Relaxed structures from a DFT study of a Ge dangling bond (backed by two Ge and one Si) near the interface of SiO2 on relaxed Si0.25Ge0.75(001)

They can include metastable forms and reference structures, such as a clean host or a free molecule. Learned potentials proposed many of the starting structures, and made any amorphous part.

A reaction's end (ClGe70H4O72Si66, net moment 1 μB), relaxed in r2SCAN:
213
Lattice="11.2212 0 0 0 11.2212 0 0.0683 0.5976 30.4881" pbc="T T T"
O 10.643 5.643 0.229
Ge 1.948 7.428 0.26
O 11.114 0.322 0.397
O 3.563 11.115 0.429
Ge 6.632 1.221 0.497
O 5.448 9.377 0.515
H 2.108 8.899 0.631
Si 4.785 4.844 0.676
Si 6.666 6.381 0.719
Si 0.961 1.493 0.811
Si 10.008 10.419 0.841
Si 9.683 4.533 0.939
Si 5.901 8.384 1.73
Si 2.739 0.357 1.805
Ge 5.614 2.959 1.93
Ge 2.903 5.837 1.879
Ge 8.278 0.238 2.051
Ge 11.065 3.044 2.132
Ge 11.094 8.671 2.077
Ge 8.272 5.74 2.335
Ge 4.134 1.598 3.326
Ge 1.442 4.436 3.347
Ge 4.297 7.279 3.288
Ge 1.524 10.003 3.296
Ge 7.032 9.834 3.352
Ge 9.694 1.612 3.525
Ge 9.745 7.252 3.519
Ge 6.97 4.187 3.595
Ge 5.553 0.094 4.701
Si 2.881 8.625 4.738
Ge 11.224 0.136 4.753
Si 2.805 3.016 4.761
Ge 5.546 5.754 4.805
Ge 11.218 5.789 4.806
Si 8.406 8.634 4.903
Si 8.408 2.947 4.996
Ge 1.408 1.605 6.137
Ge 1.45 7.231 6.134
Ge 6.972 1.491 6.198
Si 4.154 4.366 6.183
Si 9.828 4.382 6.221
Ge 7.005 7.173 6.192
Si 4.191 9.978 6.16
Si 9.835 9.988 6.197
Ge 2.817 0.168 7.551
Ge 5.57 2.967 7.563
Ge 11.22 2.986 7.582
Ge 2.795 5.775 7.572
Ge 8.432 5.773 7.598
Ge 5.579 8.604 7.568
Ge 11.233 8.602 7.577
Ge 8.436 11.353 7.599
Ge 4.184 1.583 9.017
Ge 9.817 1.58 9.009
Ge 7.028 4.337 8.999
Ge 1.414 4.364 9.013
Ge 4.187 7.197 8.998
Ge 9.812 7.203 9.017
Ge 1.434 9.983 9.013
Ge 7.024 9.956 9.01
Si 2.825 3.001 10.405
Si 8.449 2.977 10.396
Ge 11.195 5.745 10.414
Ge 5.589 5.758 10.388
Si 2.831 8.593 10.408
Si 8.413 8.595 10.401
Ge 5.616 11.385 10.415
Ge 11.226 11.382 10.427
Si 9.787 9.967 11.748
Ge 1.448 1.616 11.806
Ge 7.064 1.605 11.799
Si 9.803 4.334 11.789
Si 4.193 4.371 11.776
Ge 1.43 7.161 11.769
Ge 7.012 7.185 11.776
Si 4.22 9.967 11.768
Ge 11.163 8.552 13.094
Ge 11.23 3.015 13.225
Ge 5.639 3.06 13.168
Ge 2.811 5.722 13.211
Ge 8.407 5.731 13.151
Ge 5.574 8.578 13.195
Ge 2.892 11.394 13.162
Ge 8.469 11.374 13.19
Ge 1.376 9.964 14.423
Ge 4.331 1.611 14.589
Ge 9.832 1.607 14.64
Ge 9.825 7.094 14.555
Ge 4.129 7.19 14.639
Ge 7.075 9.926 14.582
Ge 1.438 4.347 14.736
Ge 6.984 4.467 14.686
Si 8.508 8.538 15.928
Si 2.654 8.601 15.917
Si 8.421 3.031 15.985
Ge 0.074 11.355 15.961
Ge 5.754 11.371 16.007
Si 2.878 2.879 16.055
Ge 11.232 5.825 16.136
Ge 5.558 5.929 16.147
Ge 3.763 10.374 17.031
Si 2.035 0.865 17.131
Si 10.306 9.519 17.119
Si 7.225 1.556 17.341
Si 0.831 7.839 17.259
Si 4.269 4.303 17.391
Si 7.059 7.406 17.417
Ge 9.891 4.222 17.488
H 10.908 3.176 17.969
O 8.445 0.923 18.282
O 7.742 6.311 18.398
O 6.486 8.592 18.418
Si 5.559 2.669 18.541
O 3.302 5.079 18.513
H 3.958 10.016 18.5
O 9.895 9.948 18.66
O 1.863 0.803 18.793
O 1.032 7.706 18.906
O 4.368 1.611 18.957
Si 8.881 5.525 19.229
Si 9.02 11.104 19.384
O 0.891 5.215 19.65
Si 2.941 1.584 19.72
Si 2.381 4.621 19.769
O 9.954 6.62 19.785
O 2.285 3.038 19.863
O 6.241 3.156 19.928
Si 6.655 9.187 19.919
Si 0.337 6.705 19.974
O 7.703 10.41 20.033
O 9.981 0.631 20.477
O 8.155 4.838 20.513
O 5.212 9.701 20.477
O 7.164 8.01 20.927
Si 6.707 4.277 20.978
O 5.57 5.429 20.977
O 3.229 0.987 21.176
O 2.974 5.125 21.174
O 3.965 7.512 21.243
O 0.703 7.152 21.477
Si 4.23 5.979 21.68
Si 4.436 8.983 21.717
Si 10.592 11.485 21.947
O 3.149 9.822 22.202
O 10.117 9.96 22.164
O 0.984 11.487 22.182
O 6.824 3.534 22.393
Si 2.592 11.344 22.374
Si 6.978 7.968 22.538
O 5.574 8.744 22.877
O 9.933 1.253 23.04
O 6.98 6.436 23.043
Si 0.556 6.889 23.061
O 4.277 5.823 23.288
O 8.195 8.654 23.297
O 11.082 5.464 23.371
Si 9.706 9.127 23.472
O 10.8 7.986 23.713
O 3.149 0.638 23.802
O 1.982 6.961 23.802
Si 6.578 3.102 23.924
O 5.213 2.268 24.102
O 7.76 2.091 24.346
Si 9.366 1.973 24.372
O 9.978 3.443 24.45
Si 3.274 6.281 24.479
Si 7.236 5.958 24.577
Si 10.21 5.006 24.654
O 6.578 4.485 24.796
O 8.828 5.829 24.784
O 9.667 10.04 24.77
Si 4.115 1.37 24.881
O 2.909 4.984 25.357
O 3.992 7.385 25.406
O 6.626 7.129 25.524
O 9.782 1.188 25.724
O 3.178 2.389 25.709
O 4.82 11.566 25.935
O 11.031 5.261 26.02
Si 10.216 10.881 25.992
O 0.611 10.774 26.098
Si 5.29 7.593 26.349
Si 3.267 3.829 26.419
O 5.253 9.142 26.848
O 4.719 4.038 27.095
Si 4.532 10.567 27.202
O 9.58 10.264 27.347
O 2.915 10.496 27.319
Si 1.425 11.05 27.478
O 2.214 3.857 27.623
Si 10.764 5.152 27.604
O 5.264 6.563 27.586
O 1.288 1.402 27.791
O 9.253 5.646 27.946
O 10.958 3.616 28.126
Si 5.349 5.064 28.167
Si 1.175 2.893 28.374
O 6.897 4.628 28.367
O 0.586 6.151 28.351
O 5.055 11.152 28.644
Si 10.298 9.791 28.712
O 0.643 10.249 28.66
O 10.318 8.201 28.965
Si 8.115 5.415 29.069
Cl 3.665 8.03 29.279
O 4.593 4.971 29.6
Si 0.178 7.147 29.57
O 7.516 6.795 29.727
H 7.439 2.383 29.78
O 1.536 2.845 29.944
O 9.468 10.468 29.917
O 8.778 4.505 30.253
Si 5.097 11.358 30.274

A reaction's end (ClGe70H4O72Si66, net moment 1 μB), relaxed in r2SCAN:
213
Lattice="11.2212 0 0 0 11.2212 0 0.0683 0.5976 30.4881" pbc="T T T"
O 10.469 5.558 0.096
O 11.128 0.316 0.371
O 3.556 11.05 0.439
Ge 6.63 1.228 0.5
O 5.492 9.384 0.512
Si 4.759 4.861 0.679
Si 6.664 6.378 0.732
Ge 1.46 7.401 0.703
Si 0.975 1.48 0.808
Si 10.039 10.403 0.834
Si 9.604 4.465 0.926
Si 5.91 8.385 1.738
Si 2.749 0.344 1.812
Ge 5.608 2.971 1.922
Ge 2.872 5.813 1.905
Ge 8.294 0.218 2.025
Ge 11.058 3.029 2.118
Ge 11.181 8.696 2.086
Ge 8.275 5.732 2.344
Ge 4.148 1.593 3.324
Ge 4.287 7.277 3.286
Ge 1.549 10.04 3.348
Ge 1.439 4.395 3.372
Ge 7.048 9.83 3.352
Ge 9.69 1.599 3.519
Ge 9.78 7.248 3.502
Ge 6.962 4.189 3.603
Ge 5.569 11.31 4.698
Ge 0.01 0.15 4.774
Si 2.81 2.986 4.777
Ge 5.538 5.754 4.807
Ge 11.229 5.779 4.807
Si 2.893 8.623 4.755
Si 8.433 8.62 4.887
Si 8.41 2.942 4.989
Ge 1.456 7.225 6.139
Ge 6.979 1.488 6.2
Ge 1.41 1.599 6.162
Si 4.154 4.36 6.186
Si 9.829 4.378 6.219
Ge 7.017 7.17 6.181
Si 4.206 9.978 6.167
Si 9.84 9.984 6.199
Ge 2.825 0.158 7.561
Ge 5.574 2.963 7.563
Ge 11.224 2.989 7.59
Ge 2.799 5.77 7.577
Ge 8.435 5.769 7.594
Ge 5.597 8.601 7.566
Ge 11.237 8.597 7.579
Ge 8.442 11.349 7.598
Ge 4.189 1.581 9.02
Ge 9.822 1.576 9.01
Ge 7.033 4.333 8.998
Ge 1.417 4.364 9.02
Ge 4.198 7.194 8.994
Ge 9.815 7.198 9.017
Ge 1.439 9.973 9.018
Ge 7.032 9.955 9.014
Si 2.829 2.998 10.407
Si 8.454 2.973 10.396
Ge 11.198 5.744 10.418
Ge 5.594 5.754 10.387
Si 2.84 8.586 10.409
Si 8.419 8.591 10.403
Ge 5.622 11.382 10.416
Ge 11.231 11.378 10.427
Si 9.792 9.964 11.749
Ge 1.452 1.613 11.806
Ge 7.068 1.603 11.8
Si 9.806 4.33 11.79
Si 4.198 4.368 11.776
Ge 1.435 7.158 11.77
Ge 7.017 7.182 11.775
Si 4.226 9.964 11.767
Ge 11.169 8.549 13.095
Ge 11.234 3.011 13.225
Ge 5.643 3.058 13.169
Ge 2.815 5.718 13.211
Ge 8.411 5.728 13.151
Ge 5.579 8.575 13.195
Ge 2.897 11.39 13.161
Ge 8.473 11.371 13.19
Ge 1.381 9.962 14.424
Ge 4.334 1.608 14.588
Ge 9.836 1.603 14.64
Ge 9.829 7.09 14.553
Ge 4.132 7.188 14.638
Ge 7.078 9.923 14.581
Ge 1.443 4.342 14.735
Ge 6.987 4.465 14.687
Si 8.51 8.534 15.925
Si 2.659 8.599 15.917
Si 8.424 3.028 15.984
Ge 0.078 11.352 15.961
Ge 5.756 11.368 16.006
Si 2.881 2.876 16.055
Ge 11.238 5.822 16.134
Ge 5.559 5.927 16.146
Ge 3.766 10.371 17.032
Si 2.038 0.862 17.132
Si 10.31 9.513 17.114
Si 7.226 1.554 17.339
Si 0.836 7.837 17.256
Si 4.27 4.301 17.39
Si 7.059 7.404 17.416
Ge 9.896 4.218 17.485
H 10.913 3.174 17.971
O 8.445 0.916 18.277
O 7.74 6.303 18.392
O 6.491 8.586 18.425
Si 5.561 2.669 18.541
O 3.302 5.079 18.512
H 3.961 10.013 18.502
O 9.892 9.938 18.655
O 1.866 0.803 18.794
O 1.039 7.707 18.904
O 4.371 1.613 18.964
Si 8.886 5.524 19.221
Si 9.022 11.097 19.377
Si 2.941 1.587 19.722
O 0.893 5.22 19.655
Si 2.383 4.623 19.768
O 9.955 6.626 19.771
O 2.283 3.04 19.861
O 6.248 3.16 19.925
Si 6.66 9.183 19.925
Si 0.336 6.71 19.971
O 7.707 10.408 20.034
O 9.99 0.623 20.463
O 8.164 4.842 20.51
O 5.217 9.699 20.482
O 7.169 8.012 20.94
Si 6.718 4.277 20.977
O 5.579 5.426 20.991
O 3.223 0.992 21.18
O 2.98 5.124 21.172
O 3.971 7.51 21.247
O 0.688 7.162 21.475
Si 4.234 5.977 21.684
Si 4.437 8.984 21.72
Si 10.591 11.477 21.937
O 3.151 9.824 22.202
O 10.105 9.956 22.158
O 0.981 11.475 22.184
O 6.854 3.532 22.389
Si 2.59 11.344 22.376
Si 6.976 7.973 22.55
O 5.571 8.748 22.885
O 9.925 1.247 23.022
O 6.974 6.443 23.061
Si 0.552 6.908 23.062
O 4.27 5.822 23.294
O 8.186 8.663 23.318
O 11.099 5.478 23.391
Si 9.698 9.138 23.478
O 10.791 7.996 23.72
O 3.146 0.641 23.805
O 1.986 7.008 23.782
Si 6.589 3.093 23.913
O 5.206 2.285 24.069
Si 9.356 1.969 24.349
O 7.746 2.054 24.342
O 9.926 3.457 24.381
Si 3.263 6.31 24.47
Si 10.202 5.002 24.649
Si 7.244 5.951 24.588
O 6.606 4.469 24.795
O 8.837 5.853 24.792
O 9.668 10.062 24.769
Si 4.112 1.401 24.866
O 2.855 5.031 25.355
O 3.995 7.414 25.387
O 6.623 7.098 25.559
O 9.811 1.214 25.706
O 3.173 2.433 25.674
O 4.83 11.625 25.939
O 11.01 5.183 26.031
Si 10.235 10.905 25.984
O 0.629 10.781 26.08
Si 5.288 7.626 26.336
Si 3.236 3.866 26.399
O 5.289 9.188 26.793
O 4.684 4.115 27.066
Si 4.557 10.6 27.185
O 9.607 10.302 27.349
O 2.941 10.495 27.288
Si 1.448 11.038 27.46
O 2.197 3.852 27.614
Si 10.755 5.093 27.618
O 5.189 6.644 27.618
O 1.319 1.385 27.793
O 9.246 5.582 27.973
O 10.955 3.565 28.159
Si 5.306 5.123 28.157
O 6.849 4.673 28.328
O 0.598 6.099 28.332
Si 1.19 2.87 28.383
O 0.683 10.22 28.64
O 5.063 11.168 28.643
Si 10.335 9.762 28.686
O 10.344 8.164 28.86
Si 8.082 5.39 29.078
Cl 3.802 8.218 29.248
Si 0.137 7.082 29.543
O 4.555 5.028 29.592
O 7.505 6.783 29.736
H 7.414 2.355 29.754
O 1.576 2.827 29.947
O 9.522 10.396 29.925
H 3.043 8.911 30.101
O 8.65 4.434 30.278
Si 5.109 11.363 30.281

A reaction's end (ClGe70H4O72Si66, net moment 1 μB), relaxed in r2SCAN:
213
Lattice="11.2212 0 0 0 11.2212 0 0.0683 0.5976 30.4881" pbc="T T T"
O 10.539 5.558 0.124
O 6.026 9.524 0.08
O 11.21 0.298 0.361
Ge 6.782 1.308 0.456
Ge 1.638 7.263 0.533
O 3.843 11.041 0.507
Si 4.799 4.852 0.744
Si 1.066 1.456 0.791
Si 6.637 6.445 0.755
Si 10.12 10.383 0.819
Si 9.615 4.483 0.922
Si 5.896 8.604 1.445
Si 2.904 0.342 1.778
H 4.454 8.708 1.833
Ge 5.72 2.977 1.933
Ge 8.354 0.183 2.019
Ge 2.909 5.733 1.961
Ge 0.153 8.671 1.966
Ge 11.08 2.99 2.093
Ge 8.302 5.789 2.329
Ge 4.231 1.605 3.325
Ge 7.026 9.793 3.282
Ge 1.671 10.022 3.304
Ge 1.441 4.34 3.388
Ge 9.903 7.267 3.417
Ge 9.745 1.552 3.511
Ge 4.238 7.054 3.538
Ge 7.063 4.192 3.609
Ge 0.079 0.101 4.74
Ge 5.617 11.286 4.686
Si 2.855 2.958 4.778
Ge 0.037 5.765 4.798
Si 2.915 8.597 4.808
Si 8.482 8.604 4.792
Ge 5.626 5.63 4.931
Si 8.479 2.906 4.985
Ge 7.02 1.466 6.192
Ge 1.457 1.556 6.151
Si 4.175 4.282 6.25
Si 9.873 4.356 6.22
Ge 1.465 7.196 6.166
Ge 7.098 7.162 6.166
Si 4.257 9.962 6.174
Si 9.866 9.954 6.16
Ge 5.609 2.897 7.6
Ge 0.051 2.961 7.579
Ge 2.831 5.747 7.592
Ge 8.477 5.744 7.598
Ge 5.655 8.579 7.556
Ge 11.235 8.572 7.581
Ge 2.863 11.349 7.569
Ge 8.485 11.325 7.581
Ge 9.855 1.556 9
Ge 1.447 4.336 9.027
Ge 7.06 4.313 8.998
Ge 4.239 7.179 8.988
Ge 9.837 7.171 9.034
Ge 1.455 9.948 9.01
Ge 7.073 9.938 9.01
Ge 4.213 1.535 9.051
Si 2.855 2.973 10.418
Si 8.481 2.951 10.391
Ge 5.62 5.734 10.389
Ge 11.224 5.717 10.423
Si 2.863 8.564 10.4
Si 8.44 8.57 10.411
Ge 5.653 11.344 10.43
Ge 0.033 11.357 10.425
Ge 1.467 1.593 11.811
Ge 7.092 1.585 11.798
Si 9.824 4.31 11.792
Si 4.22 4.352 11.779
Ge 1.459 7.138 11.768
Ge 7.033 7.166 11.782
Si 4.242 9.938 11.772
Si 9.814 9.946 11.752
Ge 11.187 8.528 13.095
Ge 5.665 3.041 13.167
Ge 11.245 2.992 13.229
Ge 2.83 5.701 13.213
Ge 8.427 5.711 13.153
Ge 5.589 8.554 13.203
Ge 2.911 11.37 13.161
Ge 8.491 11.354 13.192
Ge 1.391 9.945 14.425
Ge 4.342 1.598 14.582
Ge 9.841 1.59 14.645
Ge 9.838 7.078 14.56
Ge 4.137 7.174 14.643
Ge 7.086 9.914 14.583
Ge 1.448 4.333 14.735
Ge 6.999 4.453 14.688
Si 8.51 8.523 15.931
Si 2.664 8.586 15.924
Si 2.887 2.865 16.047
Si 8.429 3.017 15.99
Ge 0.081 11.335 15.958
Ge 5.757 11.36 16.001
Ge 11.245 5.812 16.144
Ge 5.564 5.912 16.143
Ge 3.77 10.364 17.031
Si 2.04 0.853 17.12
Si 10.309 9.503 17.118
Si 7.209 1.552 17.337
Si 0.839 7.832 17.267
Si 4.263 4.299 17.387
Si 7.051 7.392 17.42
Ge 9.901 4.207 17.494
H 10.916 3.163 17.985
O 8.419 0.896 18.269
O 7.736 6.285 18.384
O 6.469 8.554 18.444
Si 5.549 2.675 18.547
O 3.291 5.09 18.498
H 3.964 10.014 18.502
O 9.882 9.931 18.656
O 1.859 0.8 18.779
O 1.037 7.715 18.917
O 4.366 1.614 18.977
Si 8.883 5.521 19.222
Si 8.994 11.08 19.371
Si 2.923 1.593 19.71
O 0.885 5.231 19.659
O 2.265 3.048 19.828
Si 2.374 4.631 19.757
O 9.945 6.635 19.76
O 6.23 3.189 19.925
Si 6.629 9.165 19.94
Si 0.324 6.718 19.978
O 7.685 10.382 20.029
O 9.945 0.624 20.457
O 8.155 4.86 20.517
O 5.186 9.701 20.483
Si 6.707 4.298 20.982
O 5.57 5.449 21.022
O 7.119 8.007 20.981
O 3.176 1.006 21.175
O 2.979 5.117 21.164
O 3.933 7.522 21.249
O 0.654 7.163 21.49
Si 4.209 5.992 21.694
Si 4.391 9.001 21.721
Si 10.533 11.474 21.932
O 10.043 9.953 22.149
O 3.104 9.844 22.195
O 0.923 11.475 22.164
O 6.863 3.552 22.391
Si 2.53 11.36 22.362
Si 6.911 7.992 22.591
O 5.51 8.78 22.902
O 9.864 1.238 23.019
O 6.882 6.478 23.143
Si 0.489 6.914 23.076
O 4.217 5.859 23.305
O 11.01 5.493 23.394
O 8.124 8.684 23.352
Si 9.642 9.152 23.482
O 10.732 8.009 23.725
O 3.053 0.686 23.79
O 1.917 7.009 23.81
Si 6.541 3.091 23.897
O 5.135 2.31 23.984
O 7.661 2.014 24.34
Si 9.274 1.962 24.337
O 9.793 3.469 24.325
Si 3.205 6.322 24.486
Si 10.104 4.998 24.639
Si 7.156 5.949 24.656
Si 4.073 1.42 24.816
O 6.548 4.447 24.808
O 8.758 5.87 24.835
O 9.624 10.093 24.758
O 2.805 5.015 25.331
O 3.918 7.411 25.438
O 9.757 1.236 25.705
O 3.2 2.436 25.711
O 6.514 7.032 25.687
O 4.826 11.6 25.815
O 10.931 5.107 26.016
O 0.591 10.812 26.05
Si 10.195 10.926 25.977
Si 3.202 3.885 26.405
Si 5.18 7.633 26.43
O 5.216 9.204 26.847
O 4.619 4.208 27.107
Si 4.532 10.663 27.119
O 2.92 10.554 27.229
O 9.586 10.292 27.337
Si 1.419 11.057 27.427
O 2.125 3.862 27.583
Si 10.686 5.07 27.603
O 1.253 1.395 27.784
O 5.011 6.741 27.769
O 9.195 5.61 27.963
O 10.899 3.564 28.201
Si 5.212 5.201 28.229
O 0.55 6.085 28.267
Si 1.146 2.877 28.38
O 6.771 4.782 28.36
O 5.051 11.352 28.509
O 0.675 10.207 28.594
Si 10.331 9.759 28.67
O 10.344 8.163 28.883
Si 8.036 5.468 29.084
Si 0.141 7.051 29.499
O 4.496 5.029 29.673
H 7.658 2.455 29.782
O 7.492 6.861 29.759
Cl 3.326 8.762 29.849
O 1.605 2.833 29.924
O 9.552 10.417 29.916
Si 5.304 11.476 30.129
O 8.642 4.511 30.264

A reaction's end (ClGe70H4O72Si66, net moment 1 μB), relaxed in r2SCAN:
213
Lattice="11.2212 0 0 0 11.2212 0 0.0683 0.5976 30.4881" pbc="T T T"
O 10.51 5.542 0.089
O 11.13 0.318 0.375
O 3.577 11.053 0.447
Ge 6.643 1.239 0.501
O 5.553 9.41 0.509
Ge 1.546 7.458 0.648
Si 4.767 4.866 0.71
Si 6.671 6.39 0.747
Si 0.98 1.477 0.815
Si 10.044 10.401 0.844
Si 9.62 4.472 0.919
Si 5.914 8.399 1.744
Si 2.757 0.339 1.815
Ge 5.618 2.971 1.932
Ge 2.862 5.824 1.896
Ge 8.3 0.22 2.031
Ge 11.06 3.028 2.121
Ge 11.2 8.679 2.058
Ge 8.292 5.738 2.343
Ge 4.148 1.595 3.327
Ge 4.282 7.28 3.28
Ge 1.544 10.035 3.339
Ge 1.443 4.4 3.368
Ge 7.052 9.835 3.361
Ge 9.693 1.601 3.524
Ge 9.79 7.263 3.498
Ge 6.974 4.198 3.604
Ge 5.569 0.092 4.703
Ge 0.013 0.148 4.772
Si 2.808 2.99 4.777
Ge 5.541 5.761 4.802
Ge 11.23 5.783 4.803
Si 2.891 8.626 4.751
Si 8.437 8.62 4.891
Si 8.414 2.945 4.992
Ge 1.456 7.227 6.137
Ge 6.98 1.492 6.201
Ge 1.411 1.599 6.161
Si 4.156 4.363 6.181
Si 9.833 4.382 6.22
Ge 7.017 7.173 6.182
Si 4.204 9.978 6.166
Si 9.842 9.986 6.201
Ge 2.824 0.157 7.561
Ge 5.573 2.966 7.563
Ge 11.225 2.99 7.589
Ge 2.8 5.772 7.574
Ge 8.435 5.77 7.594
Ge 0.016 8.598 7.579
Ge 5.594 8.602 7.566
Ge 8.443 11.35 7.598
Ge 4.188 1.581 9.019
Ge 9.822 1.577 9.01
Ge 7.032 4.334 8.998
Ge 1.417 4.365 9.018
Ge 4.196 7.195 8.995
Ge 9.814 7.199 9.017
Ge 1.439 9.973 9.019
Ge 7.03 9.956 9.012
Si 2.827 2.998 10.406
Si 8.452 2.972 10.397
Ge 11.197 5.744 10.416
Ge 5.593 5.754 10.387
Si 2.837 8.584 10.41
Si 8.417 8.591 10.402
Ge 5.62 11.381 10.415
Ge 11.229 11.377 10.427
Si 9.79 9.963 11.749
Ge 1.45 1.612 11.805
Ge 7.066 1.601 11.8
Si 9.805 4.33 11.789
Si 4.196 4.367 11.775
Ge 1.433 7.157 11.771
Ge 7.015 7.182 11.775
Si 4.224 9.963 11.767
Ge 11.166 8.547 13.096
Ge 11.231 3.009 13.224
Ge 5.641 3.056 13.168
Ge 2.812 5.716 13.21
Ge 8.408 5.727 13.15
Ge 5.577 8.573 13.194
Ge 2.894 11.388 13.16
Ge 8.47 11.368 13.19
Ge 1.378 9.96 14.424
Ge 4.331 1.606 14.587
Ge 9.833 1.6 14.638
Ge 9.825 7.09 14.555
Ge 4.129 7.186 14.636
Ge 7.076 9.92 14.582
Ge 1.44 4.34 14.734
Ge 6.985 4.462 14.686
Si 8.506 8.532 15.931
Si 2.656 8.596 15.916
Si 8.419 3.023 15.983
Ge 0.075 11.349 15.961
Ge 5.752 11.365 16.005
Si 2.876 2.871 16.054
Ge 11.235 5.82 16.133
Ge 5.556 5.924 16.144
Ge 3.763 10.368 17.034
Si 2.034 0.858 17.133
Si 10.307 9.511 17.116
Si 7.221 1.549 17.339
Si 0.833 7.835 17.255
Si 4.265 4.297 17.385
Si 7.054 7.398 17.419
Ge 9.895 4.213 17.48
H 10.911 3.167 17.964
O 8.435 0.912 18.285
O 7.734 6.294 18.393
O 6.486 8.574 18.436
Si 5.556 2.666 18.538
O 3.296 5.074 18.509
H 3.959 10.009 18.503
O 9.895 9.938 18.659
O 1.863 0.799 18.796
O 1.038 7.703 18.904
O 4.369 1.61 18.969
Si 8.884 5.517 19.217
Si 9.019 11.092 19.381
Si 2.938 1.582 19.723
O 0.887 5.214 19.655
Si 2.378 4.618 19.764
O 9.95 6.623 19.766
O 2.28 3.036 19.867
O 6.243 3.158 19.923
Si 6.658 9.175 19.933
Si 0.331 6.705 19.965
O 7.709 10.395 20.042
O 9.982 0.62 20.472
O 8.164 4.838 20.51
O 5.218 9.697 20.493
Si 6.719 4.272 20.972
O 5.581 5.424 20.995
O 7.16 8.005 20.956
O 3.218 0.987 21.183
O 2.977 5.125 21.166
O 3.972 7.508 21.256
O 0.677 7.156 21.473
Si 4.232 5.971 21.68
Si 4.434 8.983 21.728
Si 10.584 11.473 21.943
O 3.146 9.82 22.209
O 10.091 9.955 22.167
O 0.975 11.464 22.186
O 6.857 3.53 22.386
Si 2.584 11.34 22.378
Si 6.966 7.972 22.564
O 5.563 8.749 22.9
O 9.934 1.247 23.033
O 6.948 6.446 23.091
Si 0.536 6.899 23.057
O 4.26 5.807 23.292
O 8.177 8.654 23.336
O 11.079 5.47 23.386
Si 9.69 9.134 23.486
O 10.782 7.989 23.72
O 3.135 0.638 23.81
O 1.971 6.992 23.779
Si 6.587 3.078 23.904
O 5.203 2.27 24.054
O 7.743 2.041 24.335
Si 9.353 1.962 24.36
O 9.921 3.451 24.41
Si 3.246 6.291 24.458
Si 7.234 5.929 24.602
Si 10.196 4.999 24.657
O 6.598 4.447 24.797
O 8.826 5.844 24.803
O 9.661 10.054 24.777
Si 4.115 1.389 24.862
O 2.844 5.018 25.352
O 3.981 7.398 25.379
O 6.604 7.046 25.613
O 9.794 1.204 25.719
O 3.193 2.425 25.688
O 4.842 11.611 25.928
O 11.016 5.204 26.028
Si 10.224 10.896 25.995
O 0.62 10.784 26.084
Si 5.266 7.633 26.318
Si 3.237 3.861 26.401
O 5.258 9.177 26.808
O 4.693 4.145 27.051
Si 4.549 10.614 27.192
O 2.934 10.526 27.277
O 9.6 10.285 27.356
Si 1.435 11.053 27.464
O 2.218 3.851 27.628
Si 10.77 5.128 27.619
O 5.112 6.678 27.659
O 1.298 1.402 27.783
O 9.26 5.619 27.97
O 10.965 3.599 28.161
Si 5.31 5.114 28.171
O 6.864 4.727 28.29
O 0.619 6.132 28.319
Si 1.188 2.882 28.391
H 4.369 7.468 28.616
O 0.675 10.235 28.644
O 5.072 11.182 28.638
Si 10.332 9.765 28.701
O 10.35 8.17 28.891
Si 8.096 5.43 29.074
Cl 3.709 8.367 29.389
O 4.569 5.048 29.601
Si 0.171 7.097 29.558
O 7.493 6.809 29.733
H 7.429 2.378 29.761
O 9.515 10.413 29.929
O 1.577 2.826 29.95
O 8.65 4.462 30.266
Si 5.124 11.372 30.282
